Relaxed structures from a DFT study of C on As's site at the As core of the Frank partial of vacancy type in GaAs (F-43m)

They can include metastable forms and reference structures, such as a clean host or a free molecule. Learned potentials proposed many of the starting structures, and made any amorphous part.

The defect in the dipole's cell (As307CGa308, net moment 1 μB), relaxed in r2SCAN:
616
Lattice="21.3215 -21.2769 -1.8854 20.0624 21.2769 1.9412 0 0 16.0337" pbc="T T T"
Ga 26.293 -11.046 0.036
As 26.295 -8.589 0.035
Ga 21.703 -7.754 0.049
Ga 28.548 -7.634 0.018
As 33.07 -7.463 0.043
Ga 7.861 -6.636 0.043
As 21.71 -5.308 0.047
As 28.519 -5.223 0.027
As 14.843 -4.941 0.048
Ga 24.013 -4.546 0.039
As 7.908 -4.167 0.034
Ga 30.559 -3.891 0.04
Ga 10.271 -3.618 -0.047
Ga 3.349 -2.955 0.031
As 24.105 -2.111 0.037
Ga 29.548 -1.706 0.037
Ga 26.371 -1.231 0.023
Ga 12.693 -0.668 -0.022
As 3.493 -0.472 0.043
As 19.102 -18.341 0.092
Ga 21.489 -17.579 0.096
As 21.583 -15.115 0.073
Ga 23.942 -14.34 0.063
Ga 16.944 -14.096 0.076
As 23.971 -11.876 0.051
As 16.999 -11.629 0.066
Ga 19.347 -10.946 0.061
Ga 12.429 -10.397 0.074
As 19.379 -8.495 0.056
As 12.444 -7.941 0.083
Ga 14.811 -7.377 0.052
Ga 35.272 -6.267 0.059
Ga 17.194 -4.327 0.053
As 35.279 -3.739 0.054
Ga 37.637 -2.852 0.059
As 17.252 -1.908 0.074
Ga 19.567 -1.169 0.059
As 37.708 -0.355 0.051
As 12.724 1.703 0.567
Ga 10.915 4.613 0.662
Ga 9.469 7.56 1.823
As 7.356 6.171 1.935
As 14.096 7.593 1.927
As 9.537 10.013 1.908
Ga 11.688 11.324 1.931
Ga 27.473 -14.301 2.038
As 27.479 -11.798 2.048
Ga 29.7 -10.649 2.05
As 29.769 -8.182 2.046
Ga 25.154 -7.772 2.041
As 25.154 -5.32 2.041
Ga 27.416 -4.398 2.029
As 31.892 -4.284 2.046
Ga 13.723 -4.066 2.045
As 4.504 -3.829 2.033
Ga 6.893 -3.15 2.038
As 27.732 -1.965 2.032
As 13.69 -1.655 2.036
Ga 22.998 -1.249 2.046
As 7.172 -0.637 2.032
As 34.065 -0.308 2.043
Ga 4.806 0.32 2.022
Ga 31.874 0.992 2.031
As 22.993 1.178 2.047
Ga 25.301 1.952 2.035
As 4.943 2.818 2.014
As 32.154 3.477 2.023
Ga 7.347 3.58 2.02
Ga 34.539 4.033 2.025
As 25.299 4.359 2.028
Ga 27.644 4.929 2.023
Ga 20.827 5.307 2.035
As 34.649 6.521 2.012
As 27.724 7.363 2.008
As 20.847 7.745 2
Ga 30.102 7.868 2.009
Ga 23.16 8.482 2.001
Ga 16.324 8.56 1.973
As 30.123 10.326 1.999
As 23.187 10.925 1.986
As 16.298 11.008 1.956
Ga 25.525 11.607 1.99
Ga 18.603 11.857 1.97
As 25.559 14.054 1.978
As 18.632 14.315 1.959
Ga 20.972 15.102 1.969
As 21.04 17.562 1.961
As 22.674 -18.406 2.107
Ga 17.935 -17.489 2.096
As 25.124 -15.149 2.071
As 18.061 -15.008 2.08
Ga 20.424 -14.276 2.078
As 20.479 -11.812 2.065
As 13.545 -11.33 2.068
Ga 22.817 -11.046 2.056
Ga 15.897 -10.707 2.07
As 22.842 -8.588 2.051
As 15.92 -8.254 2.067
As 8.959 -7.558 2.053
Ga 18.27 -7.617 2.061
Ga 11.308 -6.95 2.056
Ga 31.896 -6.796 2.053
As 18.294 -5.18 2.062
As 11.323 -4.463 2.055
Ga 20.61 -4.452 2.054
Ga 34.055 -2.94 2.052
As 20.69 -2.015 2.056
Ga 16.086 -1.066 2.057
Ga 38.948 0.455 2.053
As 16.276 1.32 2.083
Ga 18.539 2.101 2.061
As 18.54 4.528 2.059
Ga 13.646 5.213 2.251
C 11.599 4.92 2.608
As 12.692 1.64 3.219
As 10.943 6.67 3.529
Ga 11.126 3.478 3.935
Ga 12.889 8.232 3.889
As 12.891 10.675 3.931
As 15.146 14.237 3.948
Ga 26.279 -11.049 4.049
As 26.285 -8.588 4.048
As 12.446 -7.926 4.037
Ga 28.52 -7.596 4.036
As 33.081 -7.492 4.047
As 28.504 -5.197 4.042
Ga 24.017 -4.548 4.048
Ga 30.558 -3.888 4.047
Ga 3.35 -2.955 4.029
Ga 29.547 -1.704 4.022
Ga 19.555 -1.161 4.048
Ga 26.373 -1.235 4.046
As 3.496 -0.473 4.002
Ga 1.158 0.398 3.998
As 30.535 0.496 4.04
Ga 35.357 0.514 4.039
As 26.402 1.146 4.048
Ga 15.002 2.144 3.972
As 8.627 2.702 4.002
As 35.615 3.048 4.034
Ga 3.744 3.651 4.003
As 28.734 4.118 4.047
As 21.911 4.455 4.047
Ga 31.122 4.481 4.04
Ga 24.219 5.193 4.05
Ga 17.385 5.355 4.032
As 31.21 6.941 4.019
Ga 33.574 7.485 4.019
As 24.272 7.624 4.006
As 17.436 7.783 3.996
Ga 26.611 8.28 3.991
Ga 19.733 8.587 4.004
As 26.642 10.714 3.988
As 19.747 11.035 3.98
Ga 29.016 11.258 4
Ga 15.123 11.755 3.957
Ga 22.073 11.799 3.986
As 22.119 14.255 3.975
Ga 24.472 14.974 3.984
Ga 17.462 15.124 3.96
As 17.499 17.595 3.951
Ga 19.868 18.399 3.959
As 19.965 20.876 3.95
As 19.105 -18.343 4.105
Ga 21.493 -17.583 4.111
As 21.583 -15.119 4.086
Ga 23.942 -14.345 4.076
Ga 16.943 -14.102 4.082
As 23.963 -11.88 4.064
As 17 -11.635 4.071
Ga 19.347 -10.948 4.069
Ga 12.435 -10.383 4.056
As 19.38 -8.497 4.063
Ga 21.705 -7.756 4.057
Ga 14.807 -7.345 4.07
Ga 7.86 -6.624 4.057
Ga 35.275 -6.275 4.062
As 21.713 -5.31 4.056
As 14.829 -4.9 4.07
Ga 17.186 -4.313 4.064
As 7.904 -4.149 4.06
As 35.28 -3.744 4.053
Ga 37.636 -2.853 4.066
As 24.106 -2.114 4.052
As 17.238 -1.894 4.053
Ga 12.664 -0.651 4.066
As 37.707 -0.355 4.056
Ga 8.271 0.191 4.13
As 19.563 1.269 4.093
Ga 21.863 2.021 4.052
As 15.11 4.531 4.076
Ga 10.269 -3.611 4.158
As 10.345 -1.181 4.79
Ga 28.615 1.827 4.802
Ga 9.658 7.188 5.729
As 9.639 9.786 5.83
Ga 29.742 -10.717 5.945
As 7.377 6.134 5.898
As 13.987 7.509 5.942
Ga 11.687 11.279 5.929
Ga 27.514 -14.322 6.044
As 27.499 -11.818 6.037
As 29.787 -8.228 6
Ga 31.897 -6.805 6.04
Ga 27.415 -4.39 6.05
As 31.894 -4.287 6.049
As 4.472 -3.84 6.04
As 27.749 -1.96 6.048
Ga 4.665 0.345 6.027
Ga 31.934 0.87 6.041
Ga 25.226 1.911 6.042
As 4.97 2.822 5.995
As 32.151 3.413 6.032
Ga 7.407 3.603 5.986
Ga 34.524 4.023 6.036
As 25.34 4.341 6.035
Ga 27.669 5.063 6.029
Ga 20.782 5.294 6.043
As 34.648 6.513 6.026
As 27.71 7.461 6.015
As 20.853 7.736 6.005
Ga 30.105 7.889 6.016
Ga 16.236 8.511 5.987
Ga 23.166 8.482 6.008
As 30.131 10.343 6.007
As 23.188 10.925 5.993
As 16.28 10.974 5.968
Ga 25.532 11.591 5.998
Ga 18.588 11.841 5.98
As 25.563 14.046 5.99
As 18.625 14.304 5.967
Ga 20.966 15.096 5.974
As 21.04 17.559 5.964
As 22.702 -18.405 6.115
Ga 17.934 -17.488 6.104
As 25.15 -15.151 6.074
As 18.06 -15.008 6.089
Ga 20.422 -14.276 6.086
As 20.478 -11.812 6.075
As 13.535 -11.309 6.073
Ga 22.814 -11.045 6.068
Ga 15.894 -10.718 6.071
As 22.842 -8.586 6.062
As 15.92 -8.269 6.061
Ga 25.153 -7.769 6.053
As 8.972 -7.564 6.059
Ga 18.266 -7.621 6.066
Ga 11.356 -7.075 6.066
As 25.155 -5.318 6.053
As 18.289 -5.186 6.064
As 11.405 -4.643 6.065
Ga 20.604 -4.457 6.058
Ga 13.728 -3.957 6.067
Ga 6.837 -3.141 6.053
Ga 34.071 -2.959 6.057
As 20.659 -2.022 6.059
As 13.826 -1.495 6.079
Ga 22.973 -1.259 6.052
Ga 16.188 -1.01 6.068
As 6.931 -0.607 6.057
As 34.126 -0.34 6.051
Ga 38.957 0.452 6.062
As 22.946 1.168 6.051
As 16.022 1.392 6.097
Ga 18.364 2.122 6.066
As 18.47 4.546 6.064
Ga 13.892 5.057 6.103
As 12.072 3.436 6.206
As 10.37 -1.168 7.322
Ga 28.617 1.828 7.275
As 10.754 6.777 7.855
Ga 12.838 8.179 7.947
As 12.879 10.645 7.943
Ga 26.299 -11.052 8.047
As 26.298 -8.593 8.049
Ga 28.553 -7.642 8.022
As 28.523 -5.228 8.037
As 14.836 -4.929 8.042
As 7.91 -4.155 8.04
Ga 10.273 -3.601 7.967
Ga 3.353 -2.952 8.046
Ga 26.37 -1.231 8.04
Ga 8.317 0.211 7.958
Ga 1.162 0.4 8.036
As 30.533 0.495 8.04
As 26.404 1.15 8.035
As 19.556 1.267 8.037
Ga 21.858 2.02 8.05
As 8.582 2.801 8.045
As 35.615 3.045 8.041
Ga 3.788 3.65 8.005
As 28.732 4.124 8.016
As 21.906 4.454 8.041
Ga 31.121 4.483 8.021
Ga 24.215 5.192 8.017
As 31.209 6.942 8.019
Ga 33.569 7.5 8.023
As 24.267 7.622 8.017
As 17.439 7.781 7.99
Ga 26.607 8.277 8.035
Ga 19.735 8.584 7.998
As 26.638 10.711 8.013
As 19.747 11.032 7.986
Ga 29.01 11.256 8.009
Ga 15.109 11.75 7.964
Ga 22.072 11.795 7.993
As 15.142 14.237 7.957
As 22.111 14.25 7.982
Ga 24.461 14.966 7.987
Ga 17.461 15.125 7.968
As 17.503 17.598 7.959
Ga 19.876 18.403 7.967
As 19.991 20.881 7.959
As 19.109 -18.341 8.109
Ga 21.501 -17.58 8.112
As 21.589 -15.117 8.088
Ga 23.951 -14.343 8.077
Ga 16.944 -14.097 8.09
As 23.976 -11.879 8.066
As 16.999 -11.63 8.079
Ga 19.347 -10.946 8.077
Ga 12.428 -10.394 8.089
As 19.379 -8.496 8.07
As 12.443 -7.937 8.095
Ga 21.703 -7.754 8.064
As 33.073 -7.473 8.055
Ga 14.808 -7.368 8.056
Ga 7.863 -6.627 8.056
Ga 35.273 -6.269 8.073
As 21.711 -5.308 8.061
Ga 24.013 -4.546 8.055
Ga 17.187 -4.317 8.066
Ga 30.56 -3.893 8.052
As 35.28 -3.741 8.071
Ga 37.637 -2.853 8.075
As 24.105 -2.112 8.052
As 17.237 -1.897 8.081
Ga 29.549 -1.708 8.051
Ga 19.554 -1.164 8.072
Ga 12.679 -0.56 8.08
As 3.499 -0.468 8.058
As 37.708 -0.356 8.068
Ga 35.358 0.512 8.063
Ga 10.773 4.223 8.138
Ga 17.367 5.353 8.091
Ga 14.936 2.134 8.215
As 15.086 4.532 8.16
As 12.573 1.772 8.91
Ga 9.492 7.531 9.789
As 9.547 9.994 9.893
Ga 11.692 11.312 9.937
Ga 29.7 -10.655 10.038
Ga 27.419 -4.404 10.042
As 4.502 -3.833 10.049
As 27.733 -1.97 10.045
As 13.702 -1.701 10.045
As 7.169 -0.652 10.04
Ga 4.812 0.318 10.04
Ga 31.874 0.991 10.048
Ga 25.3 1.952 10.047
As 4.984 2.817 10.036
As 32.153 3.476 10.04
Ga 7.399 3.603 10.048
Ga 34.538 4.033 10.041
As 25.292 4.361 10.043
Ga 27.639 4.929 10.039
As 7.37 6.171 9.96
As 34.65 6.521 10.028
As 27.723 7.363 10.023
As 14.091 7.649 9.963
As 20.841 7.744 10.015
Ga 30.101 7.868 10.025
Ga 23.156 8.482 10.017
Ga 16.336 8.58 9.994
As 30.123 10.327 10.015
As 23.186 10.926 10.002
As 16.306 11.022 9.975
Ga 25.526 11.609 10.006
Ga 18.61 11.865 9.986
As 25.562 14.058 9.994
As 18.636 14.321 9.976
Ga 20.976 15.105 9.985
As 21.044 17.565 9.977
As 22.688 -18.406 10.123
Ga 17.936 -17.488 10.109
As 25.126 -15.152 10.088
As 18.062 -15.007 10.095
Ga 20.425 -14.276 10.092
Ga 27.472 -14.305 10.062
As 20.48 -11.812 10.08
As 27.481 -11.802 10.062
As 13.545 -11.33 10.082
Ga 22.819 -11.047 10.071
Ga 15.897 -10.709 10.08
As 22.844 -8.588 10.066
As 15.92 -8.257 10.07
As 29.771 -8.187 10.051
Ga 25.156 -7.773 10.055
As 8.955 -7.559 10.068
Ga 18.269 -7.618 10.073
Ga 11.305 -6.957 10.071
Ga 31.896 -6.797 10.06
As 25.156 -5.322 10.055
As 18.294 -5.18 10.069
As 11.319 -4.471 10.069
Ga 20.61 -4.451 10.066
As 31.892 -4.284 10.059
Ga 13.725 -4.102 10.055
Ga 6.891 -3.163 10.05
Ga 34.055 -2.94 10.067
As 20.689 -2.014 10.063
Ga 22.998 -1.248 10.058
Ga 16.084 -1.072 10.08
As 34.065 -0.308 10.059
Ga 38.951 0.456 10.07
As 22.992 1.18 10.052
As 16.253 1.32 10.079
Ga 18.522 2.101 10.067
As 18.524 4.529 10.072
Ga 20.815 5.305 10.051
Ga 13.969 5.261 10.2
As 11.554 4.734 10.651
As 12.754 1.513 11.443
As 10.845 6.884 11.705
Ga 28.525 -7.603 12.048
Ga 3.352 -2.958 12.046
Ga 29.547 -1.705 12.037
As 3.501 -0.474 12.02
Ga 1.162 0.398 12.015
Ga 15.07 2.12 12.025
As 35.615 3.049 12.049
Ga 3.766 3.647 12.025
As 31.209 6.94 12.034
Ga 33.573 7.485 12.034
As 24.27 7.623 12.021
As 17.437 7.779 12.018
Ga 12.904 8.266 11.952
Ga 26.61 8.278 12.007
Ga 19.733 8.586 12.023
As 12.895 10.7 11.956
As 26.64 10.713 12.005
As 19.747 11.034 11.997
Ga 29.013 11.256 12.015
Ga 15.131 11.768 11.979
Ga 22.073 11.797 12.004
As 15.148 14.246 11.966
As 22.118 14.254 11.992
Ga 24.471 14.971 12.001
Ga 17.465 15.128 11.977
As 17.502 17.598 11.968
Ga 19.871 18.401 11.976
As 19.969 20.878 11.967
As 19.104 -18.342 12.118
Ga 21.491 -17.583 12.123
As 21.581 -15.119 12.1
Ga 23.938 -14.344 12.093
Ga 16.943 -14.101 12.096
As 23.964 -11.879 12.079
As 16.999 -11.633 12.085
Ga 26.28 -11.046 12.064
Ga 19.347 -10.947 12.084
Ga 12.434 -10.387 12.072
As 26.287 -8.587 12.063
As 19.38 -8.496 12.077
As 12.446 -7.932 12.052
Ga 21.705 -7.755 12.071
As 33.075 -7.475 12.065
Ga 14.812 -7.371 12.081
Ga 7.854 -6.634 12.075
Ga 35.274 -6.267 12.079
As 21.713 -5.309 12.069
As 28.507 -5.202 12.056
As 14.841 -4.935 12.075
Ga 24.017 -4.548 12.062
Ga 17.192 -4.324 12.076
As 7.894 -4.162 12.079
Ga 30.558 -3.889 12.061
As 35.28 -3.739 12.07
Ga 37.637 -2.851 12.082
As 24.107 -2.114 12.065
As 17.253 -1.905 12.061
Ga 19.567 -1.165 12.06
Ga 26.374 -1.237 12.06
Ga 12.693 -0.802 12.105
As 37.708 -0.353 12.072
As 30.533 0.496 12.057
Ga 35.358 0.515 12.055
As 26.4 1.145 12.061
As 19.577 1.266 12.087
Ga 21.873 2.021 12.057
As 8.563 2.604 12.106
As 28.732 4.118 12.061
As 21.902 4.456 12.065
Ga 31.12 4.481 12.055
Ga 24.212 5.193 12.066
Ga 17.427 5.347 12.086
Ga 10.262 -3.647 12.179
Ga 8.239 0.107 12.169
As 15.16 4.506 12.154
Ga 11.036 3.059 12.388
As 10.344 -1.229 12.816
Ga 28.613 1.826 12.817
Ga 9.556 7.292 13.824
As 7.35 6.126 13.938
As 9.605 9.849 13.867
Ga 29.725 -10.693 13.993
As 29.781 -8.211 14.03
As 4.968 2.819 14.034
As 32.15 3.414 14.048
As 25.34 4.34 14.048
Ga 27.669 5.062 14.044
As 34.648 6.514 14.041
As 13.989 7.504 13.992
As 27.709 7.46 14.031
As 20.858 7.736 14.022
Ga 30.104 7.887 14.032
Ga 16.244 8.509 14.013
Ga 23.169 8.481 14.025
As 30.129 10.341 14.023
As 23.186 10.923 14.01
As 16.28 10.974 13.989
Ga 11.683 11.303 13.952
Ga 25.53 11.587 14.015
Ga 18.589 11.84 13.998
As 25.558 14.039 14.007
As 18.625 14.304 13.985
Ga 20.967 15.096 13.992
As 21.041 17.559 13.981
As 22.683 -18.406 14.131
Ga 17.932 -17.487 14.119
As 25.134 -15.151 14.094
As 18.058 -15.005 14.105
Ga 20.42 -14.275 14.102
Ga 27.492 -14.313 14.074
As 20.477 -11.81 14.091
As 27.489 -11.809 14.058
As 13.535 -11.31 14.09
Ga 22.814 -11.044 14.084
Ga 15.895 -10.721 14.091
As 22.842 -8.585 14.078
As 15.92 -8.273 14.083
Ga 25.153 -7.768 14.069
As 8.969 -7.571 14.076
Ga 18.267 -7.625 14.083
Ga 11.354 -7.092 14.085
Ga 31.893 -6.794 14.064
As 25.155 -5.316 14.069
As 18.292 -5.19 14.08
As 11.408 -4.665 14.086
Ga 20.607 -4.459 14.074
Ga 27.417 -4.393 14.065
As 31.891 -4.278 14.067
Ga 13.749 -4.036 14.082
As 4.466 -3.849 14.059
Ga 6.832 -3.163 14.084
Ga 34.07 -2.955 14.075
As 20.664 -2.024 14.075
As 27.75 -1.962 14.063
As 13.874 -1.598 14.082
Ga 22.978 -1.26 14.068
Ga 16.219 -1.04 14.086
As 6.924 -0.636 14.111
As 34.125 -0.338 14.068
Ga 4.666 0.339 14.051
Ga 38.957 0.453 14.077
Ga 31.933 0.871 14.058
As 22.947 1.167 14.064
As 16.113 1.364 14.105
Ga 25.226 1.91 14.056
Ga 18.431 2.117 14.078
Ga 7.413 3.578 14.108
Ga 34.524 4.024 14.051
As 18.485 4.542 14.121
Ga 20.792 5.295 14.076
Ga 13.96 5.047 14.2
As 11.99 3.584 14.66
As 10.352 -1.193 15.341
Ga 28.614 1.828 15.291
As 10.729 6.943 15.892
Ga 8.307 0.259 15.998
Ga 3.76 3.648 16.023
As 28.733 4.124 16.032
Ga 31.122 4.482 16.037
Ga 24.225 5.191 16.036
As 31.209 6.942 16.035
Ga 33.569 7.499 16.04
As 24.27 7.621 16.035
As 17.45 7.783 16.01
Ga 12.855 8.242 15.99
Ga 19.744 8.585 16.016
As 12.882 10.687 15.963
As 26.636 10.708 16.031
As 19.747 11.031 16.004
Ga 29.008 11.25 16.027
Ga 15.117 11.765 15.983
Ga 22.071 11.793 16.011
As 15.144 14.248 15.975
As 22.108 14.247 16
Ga 24.457 14.96 16.005
Ga 17.463 15.129 15.985
As 17.503 17.6 15.976
Ga 19.876 18.403 15.984
As 19.991 20.881 15.974
Ga 1.157 0.398 16.053
As 30.532 0.497 16.056
Ga 35.358 0.513 16.08
As 26.401 1.151 16.052
As 19.578 1.261 16.066
Ga 21.874 2.017 16.073
As 8.655 2.823 16.129
As 35.614 3.046 16.056
As 21.921 4.451 16.065
Ga 17.353 5.36 16.143
Ga 26.609 8.275 16.053
Ga 15.087 2.143 16.193
As 15.065 4.545 16.29
